[PET-OMat-S (machine-learned potential)] MgTe2Zn(110) surface (I-42d, #122), 20.0 Å thick film: surface energy = 0.27 J/m^2
[HSE06+BSE] Ag2AlBS4 (C2): power reflection coefficient at 589 nm = 21.45 %, refractive index at 589 nm = 2.725
[SOGGA] ZnGa3Al12 (P4/mmm) (remark: doubtful): near-Fermi-level density of states (DOS, window half-width ≈ 0.4 eV) = 0.422 states/eV per atom
[optB88-vdW] Mg2PtSr(11-20) surface (R3m, #160), 11.5 Å thick film (remark: doubtful: it includes the strain energy of another functional's geometry): surface energy = 0.76 J/m^2